Relaxed structures from a DFT study of interstitial F at the coincidence interface of Al-terminated θ-CuAl2(001) with Ta-terminated WC-type TaN(0001)

They can include metastable forms and reference structures, such as a clean host or a free molecule. Learned potentials proposed many of the starting structures, and made any amorphous part.

A periodic cell (Al62Cu31FN45Ta60), relaxed in r2SCAN with the first 48 atoms held:
199
Lattice="6.0007 6.0007 0 -12.0015 6.0007 0 -0.9272 -0.064 23.9931" pbc="T T T"
Cu -1.676 2.666 0.045
Cu 0.016 4.354 0.049
Al -8.408 5.082 0.227
Al -3.831 6.52 0.214
Al -1 6.489 0.239
Al 1.745 6.916 0.224
Al -7.107 9.763 0.186
Al -3.812 3.678 0.258
Al -6.543 7.135 0.324
Al -4.467 9.224 0.326
Al 0.644 2.031 0.43
Al 2.367 4.183 0.426
Al 4.484 6.301 0.42
Al -0.233 8.9 1.346
N -9.531 5.256 20.32
N -7.523 7.259 20.347
N -5.535 9.249 20.348
N -1.137 2.862 20.418
N -3.934 3.651 20.368
N -6.737 4.447 20.389
N 0.883 4.844 20.41
N -1.928 5.659 20.368
N -12.331 6.046 20.366
N -4.745 6.469 20.356
N 2.879 6.842 20.411
N 0.071 7.654 20.395
N -10.321 8.055 20.365
N -2.721 8.462 20.39
N -8.333 10.058 20.376
Ta -4.314 2.047 21.843
Ta -5.137 4.861 21.806
Ta -7.973 5.676 21.791
Ta -0.339 6.023 21.839
Ta -10.721 6.429 21.774
Ta -3.154 6.846 21.805
Ta -8.712 8.436 21.81
Ta -3.969 9.682 21.793
Ta -6.727 10.421 21.815
Ta -1.525 1.22 21.89
Ta 0.488 3.234 21.888
Ta -2.366 4.076 21.852
Ta 2.478 5.23 21.939
Ta -5.948 7.657 21.87
Ta -1.124 8.832 21.93
Cu -6.841 4.748 23.86
Cu -3.059 8.53 23.858
Cu -11.805 5.641 23.961
Cu -9.945 7.494 23.956
Cu -8.212 8.456 1.942
Cu -5.782 10.888 1.927
Cu -2.846 2.026 1.953
Cu 0.622 5.503 1.998
Cu -5.355 5.332 2.055
Cu -2.59 8.081 2.082
Al -1.358 4.016 2.449
Al -9.684 6.364 2.513
Al -0.561 1.21 2.982
Al 1.471 3.232 3.039
Al -7.714 4.426 3.244
Al -4.572 3.204 3.338
Al -3.279 6.05 3.287
Al -6.427 7.287 3.266
Al -4.49 9.23 3.265
Al -7.681 10.377 3.286
Al 2.49 6.194 3.363
Al -0.502 7.262 3.389
Cu -5.476 11.31 4.248
Cu -2.462 2.309 4.298
Cu -8.562 8.137 4.262
Cu 0.422 5.183 4.389
Cu -5.531 5.268 4.425
Cu -2.519 8.248 4.472
Al -3.398 4.347 5.435
Al -10.588 7.302 5.444
Al -6.543 9.249 5.397
Al 2.515 4.267 5.543
Al 4.459 6.276 5.514
Al -6.502 3.216 5.557
Al -0.436 3.212 5.616
Al -7.609 6.118 5.619
Al 1.409 7.244 5.595
Al -4.579 7.37 5.553
Al -1.537 6.224 5.691
Al -3.533 10.24 5.702
Cu -2.521 2.339 6.681
Cu -8.543 8.198 6.655
Cu -5.555 11.344 6.653
Cu -5.358 5.279 6.786
Cu 0.525 5.24 6.88
Cu -2.474 8.281 6.955
Cu -5.217 8.985 7.419
Al -4.904 2.846 7.729
Al 1.508 3.171 7.89
Al -7.391 4.382 7.939
Al 2.638 6.159 7.9
Al -7.563 10.187 7.87
Al -9.518 6.221 7.954
Al -0.558 1.208 8.083
Al -3.03 4.602 8.056
Al -6.695 7.103 8.137
Al -1.174 6.438 8.309
Al -3.947 7.142 8.504
Cu -0.723 3.835 8.558
Cu -3.465 9.691 8.944
Cu -2.71 2.299 8.99
F 0.082 7.731 8.979
Cu -5.502 11.045 8.99
Cu -5.262 5.018 9.144
Cu -8.63 8.276 9.104
Al 1.654 2.044 10.818
Al -1.181 2.849 10.836
Al -3.913 3.622 10.814
Al -6.909 4.419 10.82
Al 0.781 4.797 10.774
Al -9.603 5.305 10.839
Al -1.938 5.668 10.842
Al 2.797 6.839 10.828
Al -5.486 9.277 10.791
Al -8.321 10.048 10.79
Al -0.368 0.117 10.906
Al -4.757 6.511 10.944
Al -7.479 7.194 10.869
Al 0.023 7.652 10.942
Al -2.737 8.365 10.886
Ta -1.542 1.247 13.126
Ta -4.34 2.048 13.119
Ta 0.471 3.24 13.101
Ta -2.332 4.055 13.105
Ta -5.137 4.84 13.144
Ta 2.467 5.239 13.099
Ta -7.929 5.646 13.104
Ta -0.327 6.034 13.146
Ta -10.723 6.445 13.123
Ta -5.935 7.662 13.114
Ta -8.73 8.451 13.14
Ta -1.137 8.844 13.133
Ta -3.925 9.644 13.145
Ta -6.729 10.445 13.118
Ta -3.132 6.839 13.157
N -1.141 2.857 14.586
N -3.94 3.655 14.59
N -6.743 4.452 14.594
N 0.868 4.848 14.586
N -9.538 5.259 14.587
N -1.932 5.655 14.602
N -12.342 6.058 14.586
N -4.745 6.455 14.597
N 2.857 6.851 14.588
N -7.536 7.256 14.586
N 0.06 7.651 14.598
N -10.341 8.063 14.588
N -2.733 8.453 14.603
N -5.54 9.263 14.591
N -8.345 10.062 14.584
Ta -1.535 1.252 16.033
Ta -4.333 2.048 16.036
Ta 0.466 3.252 16.032
Ta -2.332 4.048 16.033
Ta -5.133 4.848 16.032
Ta 2.467 5.252 16.033
Ta -7.933 5.652 16.023
Ta -0.33 6.048 16.041
Ta -10.737 6.455 16.023
Ta -3.131 6.849 16.038
Ta -5.934 7.652 16.026
Ta -8.735 8.454 16.025
Ta -1.13 8.849 16.04
Ta -3.933 9.652 16.026
Ta -6.736 10.456 16.024
N -1.135 2.853 17.493
N -3.933 3.649 17.488
N -6.734 4.449 17.483
N 0.868 4.852 17.496
N -9.535 5.255 17.468
N -1.931 5.651 17.49
N -12.341 6.058 17.477
N -4.736 6.454 17.481
N 2.866 6.853 17.495
N -7.534 7.255 17.472
N 0.068 7.652 17.495
N -10.339 8.06 17.477
N -2.73 8.453 17.486
N -5.537 9.255 17.473
N -8.339 10.06 17.481
Ta -4.33 2.046 18.949
Ta -2.329 4.049 18.944
Ta -5.131 4.848 18.932
Ta -7.928 5.649 18.916
Ta -0.326 6.05 18.949
Ta -10.733 6.454 18.914
Ta -3.128 6.852 18.933
Ta -5.93 7.652 18.925
Ta -8.731 8.454 18.925
Ta -3.927 9.65 18.918
Ta -6.732 10.453 18.926
Ta -1.531 1.253 18.955
Ta 0.469 3.252 18.955
Ta 2.47 5.251 18.958
Ta -1.128 8.85 18.956

A periodic cell (Al62Cu31FN45Ta60), relaxed in r2SCAN with the first 48 atoms held:
199
Lattice="6.0007 6.0007 0 -12.0015 6.0007 0 -0.9272 -0.064 23.9931" pbc="T T T"
Cu -1.676 2.666 0.045
Cu 0.016 4.354 0.049
Al -8.408 5.082 0.227
Al -3.831 6.52 0.214
Al -1 6.489 0.239
Al 1.745 6.916 0.224
Al -7.107 9.763 0.186
Al -3.812 3.678 0.258
Al -6.543 7.135 0.324
Al -4.467 9.224 0.326
Al 0.644 2.031 0.43
Al 2.367 4.183 0.426
Al 4.484 6.301 0.42
Al -0.233 8.9 1.346
N -9.531 5.256 20.32
N -7.523 7.259 20.347
N -5.535 9.249 20.348
N -1.137 2.862 20.418
N -3.934 3.651 20.368
N -6.737 4.447 20.389
N 0.883 4.844 20.41
N -1.928 5.659 20.368
N -12.331 6.046 20.366
N -4.745 6.469 20.356
N 2.879 6.842 20.411
N 0.071 7.654 20.395
N -10.321 8.055 20.365
N -2.721 8.462 20.39
N -8.333 10.058 20.376
Ta -4.314 2.047 21.843
Ta -5.137 4.861 21.806
Ta -7.973 5.676 21.791
Ta -0.339 6.023 21.839
Ta -10.721 6.429 21.774
Ta -3.154 6.846 21.805
Ta -8.712 8.436 21.81
Ta -3.969 9.682 21.793
Ta -6.727 10.421 21.815
Ta -1.525 1.22 21.89
Ta 0.488 3.234 21.888
Ta -2.366 4.076 21.852
Ta 2.478 5.23 21.939
Ta -5.948 7.657 21.87
Ta -1.124 8.832 21.93
Cu -6.841 4.748 23.86
Cu -3.059 8.53 23.858
Cu -11.805 5.641 23.961
Cu -9.945 7.494 23.956
Cu -8.227 8.461 1.936
Cu -5.795 10.906 1.924
Cu -2.864 2.028 1.956
Cu 0.601 5.537 1.986
Cu -5.363 5.363 2.05
Cu -2.609 8.094 2.086
Al -1.382 4.036 2.437
Al -9.685 6.358 2.516
Al -0.579 1.241 2.959
Al 1.437 3.242 2.982
Al -7.725 4.422 3.249
Al -4.592 3.235 3.327
Al -3.28 6.045 3.306
Al -6.459 7.306 3.264
Al -4.505 9.246 3.264
Al -7.716 10.395 3.259
Al 2.445 6.21 3.388
Al -0.523 7.299 3.414
Cu -8.6 8.139 4.248
Cu -5.486 11.332 4.237
Cu -2.519 2.32 4.31
Cu 0.325 5.182 4.348
Cu -5.563 5.292 4.414
Cu -2.546 8.257 4.484
Al 2.395 4.205 5.437
Al 4.461 6.323 5.437
Al -6.588 9.289 5.411
Al -3.486 4.309 5.473
Al -10.61 7.299 5.454
Al -4.611 7.389 5.533
Al -6.51 3.236 5.562
Al -0.523 3.201 5.582
Al -7.64 6.132 5.624
Al -1.632 6.219 5.727
Al 1.356 7.223 5.657
Al -3.569 10.27 5.696
Cu -8.559 8.248 6.649
Cu -2.595 2.279 6.711
Cu -5.65 11.348 6.661
Cu 0.43 5.192 6.814
Cu -5.405 5.325 6.779
Cu -2.48 8.322 6.961
Cu -5.16 8.996 7.391
Al -4.942 2.932 7.83
Al 1.435 3.065 7.809
Al -9.498 6.205 7.915
Al -7.355 4.354 7.978
Al -2.895 4.75 8
Al -7.433 10.025 8.019
Al -0.573 1.284 8.059
Al -6.695 7.118 8.131
F 3.342 5.341 8.183
Al 1.897 6.411 8.355
Al -0.932 6.767 8.354
Al -3.949 7.179 8.514
Cu -0.654 3.955 8.678
Cu -2.7 2.428 9.014
Cu -3.451 9.708 8.957
Cu -5.458 11.096 8.996
Cu -5.214 5.049 9.138
Cu -8.663 8.244 9.11
Al 1.646 2.043 10.831
Al -3.938 3.642 10.839
Al -6.874 4.404 10.817
Al 0.846 4.867 10.763
Al -9.585 5.312 10.841
Al -1.881 5.635 10.802
Al 0.04 7.62 10.828
Al -5.469 9.291 10.795
Al -0.397 0.106 10.911
Al -1.16 2.877 10.862
Al -4.736 6.519 10.948
Al 2.796 6.919 10.879
Al -7.475 7.182 10.872
Al -2.696 8.366 10.877
Al -8.311 9.971 10.86
Ta -1.533 1.246 13.143
Ta -4.344 2.045 13.124
Ta 0.485 3.24 13.108
Ta -2.326 4.052 13.118
Ta -5.129 4.842 13.145
Ta 2.479 5.239 13.109
Ta -7.921 5.637 13.105
Ta -0.319 6.032 13.129
Ta -10.72 6.439 13.128
Ta -3.113 6.835 13.146
Ta -5.925 7.657 13.115
Ta -1.122 8.839 13.129
Ta -3.914 9.64 13.146
Ta -6.721 10.44 13.131
Ta -8.72 8.437 13.158
N -1.133 2.856 14.593
N -3.938 3.653 14.594
N -6.735 4.449 14.595
N 0.875 4.847 14.587
N -9.531 5.255 14.589
N -1.925 5.653 14.601
N -12.336 6.056 14.594
N -4.734 6.456 14.597
N 2.862 6.852 14.595
N -7.527 7.249 14.591
N 0.062 7.649 14.6
N -10.337 8.058 14.595
N -2.725 8.448 14.599
N -5.531 9.258 14.594
N -8.338 10.056 14.595
Ta -1.531 1.25 16.039
Ta -4.329 2.046 16.038
Ta 0.47 3.25 16.035
Ta -2.328 4.047 16.035
Ta -5.127 4.847 16.033
Ta 2.471 5.25 16.037
Ta -7.927 5.648 16.024
Ta -0.325 6.046 16.039
Ta -10.732 6.452 16.026
Ta -3.125 6.847 16.036
Ta -5.927 7.649 16.028
Ta -8.729 8.451 16.03
Ta -1.126 8.846 16.038
Ta -3.927 9.649 16.027
Ta -6.731 10.453 16.029
N -1.132 2.852 17.496
N -3.93 3.648 17.489
N -6.731 4.448 17.484
N 0.871 4.851 17.498
N -9.531 5.253 17.47
N -1.928 5.65 17.49
N -12.338 6.056 17.481
N -4.731 6.452 17.482
N 2.869 6.851 17.498
N -7.53 7.253 17.474
N 0.071 7.65 17.495
N -10.336 8.059 17.481
N -2.726 8.451 17.486
N -5.532 9.253 17.475
N -8.336 10.058 17.484
Ta -4.328 2.046 18.95
Ta -2.327 4.049 18.945
Ta -5.129 4.848 18.933
Ta -7.926 5.648 18.918
Ta -0.324 6.05 18.949
Ta -10.731 6.453 18.915
Ta -3.126 6.851 18.933
Ta -5.928 7.651 18.926
Ta -8.729 8.453 18.927
Ta -3.925 9.649 18.919
Ta -6.73 10.452 18.927
Ta -1.53 1.252 18.957
Ta 0.471 3.251 18.956
Ta 2.472 5.25 18.959
Ta -1.126 8.849 18.955

A periodic cell (Al62Cu31FN45Ta60), relaxed in r2SCAN with the first 48 atoms held:
199
Lattice="6.0007 6.0007 0 -12.0015 6.0007 0 -0.9272 -0.064 23.9931" pbc="T T T"
Cu -1.676 2.666 0.045
Cu 0.016 4.354 0.049
Al -8.408 5.082 0.227
Al -3.831 6.52 0.214
Al -1 6.489 0.239
Al 1.745 6.916 0.224
Al -7.107 9.763 0.186
Al -3.812 3.678 0.258
Al -6.543 7.135 0.324
Al -4.467 9.224 0.326
Al 0.644 2.031 0.43
Al 2.367 4.183 0.426
Al 4.484 6.301 0.42
Al -0.233 8.9 1.346
N -9.531 5.256 20.32
N -7.523 7.259 20.347
N -5.535 9.249 20.348
N -1.137 2.862 20.418
N -3.934 3.651 20.368
N -6.737 4.447 20.389
N 0.883 4.844 20.41
N -1.928 5.659 20.368
N -12.331 6.046 20.366
N -4.745 6.469 20.356
N 2.879 6.842 20.411
N 0.071 7.654 20.395
N -10.321 8.055 20.365
N -2.721 8.462 20.39
N -8.333 10.058 20.376
Ta -4.314 2.047 21.843
Ta -5.137 4.861 21.806
Ta -7.973 5.676 21.791
Ta -0.339 6.023 21.839
Ta -10.721 6.429 21.774
Ta -3.154 6.846 21.805
Ta -8.712 8.436 21.81
Ta -3.969 9.682 21.793
Ta -6.727 10.421 21.815
Ta -1.525 1.22 21.89
Ta 0.488 3.234 21.888
Ta -2.366 4.076 21.852
Ta 2.478 5.23 21.939
Ta -5.948 7.657 21.87
Ta -1.124 8.832 21.93
Cu -6.841 4.748 23.86
Cu -3.059 8.53 23.858
Cu -11.805 5.641 23.961
Cu -9.945 7.494 23.956
Cu -2.871 2.032 1.944
Cu -8.259 8.46 1.942
Cu -5.813 10.906 1.914
Cu 0.577 5.545 1.987
Cu -5.389 5.362 2.051
Cu -2.626 8.104 2.079
Al -1.412 4.046 2.465
Al -9.715 6.361 2.52
Al -0.597 1.228 2.982
Al 1.426 3.263 3.013
Al -7.752 4.429 3.244
Al -4.557 9.212 3.244
Al -4.614 3.23 3.32
Al -3.318 6.066 3.298
Al -6.49 7.288 3.268
Al -7.727 10.375 3.269
Al 2.455 6.19 3.357
Al -0.553 7.313 3.406
Cu -5.548 11.274 4.229
Cu -2.565 2.286 4.292
Cu -8.62 8.15 4.264
Cu -5.586 5.279 4.417
Cu 0.365 5.253 4.365
Cu -2.579 8.266 4.472
Al -0.509 3.21 5.343
Al -3.474 4.322 5.425
Al -10.652 7.256 5.352
Al -6.628 9.226 5.394
Al 4.377 6.253 5.488
Al -4.643 7.363 5.544
Al -6.543 3.232 5.577
Al 2.379 4.236 5.55
Al -7.665 6.121 5.612
Al 1.349 7.285 5.599
Al -1.644 6.241 5.711
Al -3.597 10.26 5.651
Cu -5.631 11.326 6.638
Cu -2.551 2.337 6.672
Cu -8.703 8.187 6.675
Cu -5.417 5.257 6.782
Cu 0.395 5.251 6.829
Cu -2.561 8.324 6.935
Cu -5.272 8.983 7.395
Al -7.687 10.198 7.817
Al -4.986 2.782 7.918
Al -9.528 6.12 7.914
Al -7.381 4.296 8.013
Al -2.972 4.696 7.965
Al 2.402 6.262 7.974
Al -6.749 7.081 8.099
Al -0.913 0.889 8.157
F 0.325 2.171 8.186
Al 1.54 3.515 8.166
Al -1.024 6.896 8.333
Al -4.02 7.161 8.475
Cu -0.751 4.486 8.902
Cu -3.527 9.685 8.948
Cu -2.722 2.41 8.994
Cu -5.603 10.962 8.994
Cu -5.242 5.018 9.136
Cu -8.648 8.242 9.1
Al -3.924 3.626 10.831
Al -6.868 4.419 10.839
Al 0.846 4.801 10.808
Al -9.593 5.318 10.822
Al -1.874 5.659 10.835
Al 2.826 6.878 10.824
Al 0.03 7.657 10.838
Al -5.451 9.25 10.809
Al -8.273 10.031 10.788
Al -0.344 0.134 10.921
Al -1.19 2.909 10.866
Al -4.729 6.498 10.94
Al -7.461 7.195 10.87
Al -10.283 8.058 10.897
Al -2.692 8.372 10.864
Ta -1.527 1.246 13.141
Ta -4.334 2.044 13.119
Ta 0.486 3.235 13.126
Ta -2.323 4.051 13.128
Ta -5.121 4.838 13.148
Ta 2.487 5.238 13.09
Ta -7.915 5.644 13.106
Ta -0.309 6.037 13.138
Ta -10.707 6.441 13.138
Ta -3.107 6.836 13.142
Ta -5.913 7.656 13.116
Ta -1.116 8.841 13.131
Ta -3.906 9.643 13.143
Ta -6.709 10.446 13.123
Ta -8.704 8.448 13.156
N -1.131 2.856 14.598
N -3.934 3.65 14.597
N -6.731 4.452 14.595
N 0.883 4.847 14.588
N -9.523 5.255 14.592
N -1.919 5.656 14.603
N -12.33 6.057 14.595
N -4.727 6.454 14.597
N 2.866 6.849 14.589
N -7.52 7.253 14.59
N 0.07 7.653 14.6
N -10.324 8.059 14.599
N -2.72 8.45 14.599
N -5.525 9.259 14.592
N -8.329 10.063 14.59
Ta -1.527 1.251 16.038
Ta -4.325 2.047 16.038
Ta 0.476 3.251 16.038
Ta -2.324 4.048 16.038
Ta -5.123 4.847 16.034
Ta 2.476 5.25 16.034
Ta -7.922 5.65 16.025
Ta -0.321 6.048 16.04
Ta -10.726 6.453 16.029
Ta -3.121 6.848 16.037
Ta -5.922 7.65 16.027
Ta -8.724 8.453 16.03
Ta -1.121 8.847 16.039
Ta -3.922 9.65 16.027
Ta -6.725 10.454 16.028
N -1.129 2.852 17.497
N -3.928 3.649 17.49
N -6.728 4.448 17.484
N 0.875 4.852 17.498
N -9.527 5.253 17.47
N -1.925 5.651 17.491
N -12.335 6.057 17.481
N -4.728 6.453 17.482
N 2.872 6.851 17.497
N -7.527 7.254 17.474
N 0.074 7.651 17.495
N -10.332 8.059 17.481
N -2.722 8.452 17.486
N -5.529 9.254 17.474
N -8.332 10.059 17.483
Ta -4.327 2.046 18.95
Ta -2.326 4.049 18.945
Ta -5.127 4.848 18.933
Ta -7.924 5.648 18.918
Ta -0.323 6.05 18.95
Ta -10.729 6.454 18.916
Ta -3.124 6.851 18.933
Ta -5.926 7.652 18.926
Ta -8.727 8.454 18.927
Ta -3.923 9.649 18.919
Ta -6.729 10.452 18.927
Ta -1.528 1.252 18.957
Ta 0.472 3.251 18.957
Ta 2.474 5.251 18.959
Ta -1.124 8.849 18.956

A periodic cell (Al62Cu31FN45Ta60), relaxed in r2SCAN with the first 48 atoms held:
199
Lattice="6.0007 6.0007 0 -12.0015 6.0007 0 -0.9272 -0.064 23.9931" pbc="T T T"
Cu -1.676 2.666 0.045
Cu 0.016 4.354 0.049
Al -8.408 5.082 0.227
Al -3.831 6.52 0.214
Al -1 6.489 0.239
Al 1.745 6.916 0.224
Al -7.107 9.763 0.186
Al -3.812 3.678 0.258
Al -6.543 7.135 0.324
Al -4.467 9.224 0.326
Al 0.644 2.031 0.43
Al 2.367 4.183 0.426
Al 4.484 6.301 0.42
Al -0.233 8.9 1.346
N -9.531 5.256 20.32
N -7.523 7.259 20.347
N -5.535 9.249 20.348
N -1.137 2.862 20.418
N -3.934 3.651 20.368
N -6.737 4.447 20.389
N 0.883 4.844 20.41
N -1.928 5.659 20.368
N -12.331 6.046 20.366
N -4.745 6.469 20.356
N 2.879 6.842 20.411
N 0.071 7.654 20.395
N -10.321 8.055 20.365
N -2.721 8.462 20.39
N -8.333 10.058 20.376
Ta -4.314 2.047 21.843
Ta -5.137 4.861 21.806
Ta -7.973 5.676 21.791
Ta -0.339 6.023 21.839
Ta -10.721 6.429 21.774
Ta -3.154 6.846 21.805
Ta -8.712 8.436 21.81
Ta -3.969 9.682 21.793
Ta -6.727 10.421 21.815
Ta -1.525 1.22 21.89
Ta 0.488 3.234 21.888
Ta -2.366 4.076 21.852
Ta 2.478 5.23 21.939
Ta -5.948 7.657 21.87
Ta -1.124 8.832 21.93
Cu -6.841 4.748 23.86
Cu -3.059 8.53 23.858
Cu -11.805 5.641 23.961
Cu -9.945 7.494 23.956
Cu -8.216 8.456 1.934
Cu -5.797 10.9 1.924
Cu -2.863 2.028 1.959
Cu 0.604 5.531 1.978
Cu -5.363 5.338 2.056
Cu -2.624 8.099 2.086
Al -1.363 4.013 2.457
Al -9.697 6.361 2.51
Al -0.592 1.219 2.989
Al 1.453 3.236 3.015
Al -7.742 4.416 3.242
Al -4.62 3.198 3.345
Al -3.308 6.058 3.308
Al -6.457 7.283 3.268
Al -4.527 9.225 3.267
Al -7.721 10.39 3.263
Al 2.444 6.193 3.375
Al -0.549 7.276 3.388
Cu -8.594 8.148 4.243
Cu -5.524 11.295 4.246
Cu -2.546 2.283 4.314
Cu 0.348 5.173 4.327
Cu -5.588 5.266 4.424
Cu -2.561 8.259 4.486
Al -3.483 4.329 5.436
Al -10.602 7.269 5.373
Al -6.588 9.254 5.38
Al -0.513 3.158 5.487
Al 4.395 6.26 5.501
Al -6.529 3.221 5.576
Al 2.436 4.27 5.553
Al -7.652 6.103 5.614
Al 1.324 7.237 5.62
Al -4.632 7.368 5.555
Al -1.636 6.213 5.678
Al -3.595 10.242 5.713
Cu -8.569 8.185 6.632
Cu -2.595 2.35 6.69
Cu -5.624 11.361 6.664
Cu 0.36 5.147 6.76
Cu -5.403 5.268 6.796
Cu -2.516 8.29 6.961
Cu -5.295 8.98 7.418
Al 1.318 2.893 7.718
Al -7.661 10.213 7.835
Al 2.422 6.148 7.91
Al -9.548 6.184 7.949
Al -5.151 2.668 7.99
Al -7.423 4.343 7.979
Al -3.104 4.604 8.052
Al -6.762 7.081 8.143
Al -0.836 1.025 8.195
Cu -0.899 3.611 8.302
Al -1.111 6.598 8.333
Al -4.005 7.138 8.484
Cu -3.532 9.689 8.934
Cu -2.864 2.27 9
Cu -5.58 11.005 9.005
Cu -8.711 8.303 9.075
Cu -5.31 5.008 9.15
F 1.386 5.412 9.319
Al 1.664 2.068 10.843
Al -1.165 2.884 10.79
Al -3.94 3.611 10.813
Al -6.914 4.414 10.833
Al -9.607 5.299 10.837
Al -1.92 5.651 10.83
Al -0.044 7.675 10.825
Al -5.478 9.258 10.806
Al -8.281 10.044 10.82
Al -0.348 0.129 10.94
Al 0.823 4.846 10.915
Al -4.768 6.502 10.936
Al 2.935 6.893 10.924
Al -7.506 7.207 10.857
Al -2.757 8.387 10.879
Ta -4.345 2.044 13.115
Ta 0.486 3.246 13.119
Ta -2.324 4.046 13.11
Ta -5.134 4.837 13.138
Ta 2.493 5.248 13.098
Ta -7.926 5.646 13.105
Ta -0.323 6.046 13.131
Ta -10.71 6.451 13.13
Ta -3.12 6.832 13.139
Ta -5.929 7.656 13.116
Ta -1.133 8.839 13.129
Ta -3.92 9.645 13.149
Ta -6.712 10.449 13.135
Ta -1.512 1.267 13.154
Ta -8.714 8.452 13.155
N -1.13 2.868 14.601
N -3.935 3.652 14.587
N -6.739 4.452 14.592
N 0.878 4.853 14.585
N -9.53 5.258 14.592
N -1.926 5.653 14.596
N -12.328 6.059 14.598
N -4.738 6.453 14.593
N 2.87 6.858 14.59
N -7.528 7.255 14.59
N 0.061 7.652 14.599
N -10.333 8.069 14.597
N -2.73 8.45 14.598
N -5.532 9.259 14.597
N -8.33 10.064 14.594
Ta -1.528 1.255 16.042
Ta -4.328 2.049 16.034
Ta 0.473 3.256 16.038
Ta -2.328 4.051 16.034
Ta -5.128 4.847 16.029
Ta 2.474 5.256 16.035
Ta -7.927 5.651 16.024
Ta -0.325 6.05 16.038
Ta -10.729 6.456 16.029
Ta -3.127 6.848 16.034
Ta -5.927 7.65 16.027
Ta -8.727 8.456 16.03
Ta -1.127 8.847 16.037
Ta -3.927 9.65 16.028
Ta -6.728 10.456 16.031
N -1.131 2.856 17.497
N -3.93 3.65 17.488
N -6.731 4.449 17.483
N 0.873 4.855 17.498
N -9.53 5.254 17.47
N -1.928 5.652 17.489
N -12.336 6.059 17.483
N -4.732 6.453 17.48
N 2.87 6.854 17.498
N -7.53 7.255 17.474
N 0.071 7.652 17.494
N -10.334 8.062 17.482
N -2.726 8.452 17.485
N -5.532 9.254 17.476
N -8.335 10.061 17.484
Ta -4.328 2.047 18.949
Ta -2.327 4.05 18.944
Ta -5.129 4.848 18.932
Ta -7.926 5.649 18.917
Ta -0.324 6.051 18.949
Ta -10.731 6.455 18.916
Ta -3.126 6.851 18.932
Ta -5.928 7.651 18.926
Ta -8.728 8.455 18.927
Ta -3.925 9.649 18.919
Ta -6.73 10.453 18.928
Ta -1.529 1.253 18.958
Ta 0.471 3.253 18.957
Ta 2.473 5.252 18.959
Ta -1.126 8.85 18.955
